r²SCAN+rVV10 predicts that a free-standing (011) film of 8 cation layers cut from polar orthorhombic (Pca21) Hf0.5Zr0.5O2 (polar axis c, Hf and Zr in alternate planes, with 3 H2O taken up on each face and 1 × (H⁺ taken off on the positive face and H⁺ added on the negative face) per 37 Å² cell) (remark: not checked against measurements; the bare film is only metastable) has an energy change from the bare film (per cell, taking up H2O, negative if favorable) of -10.047 eV.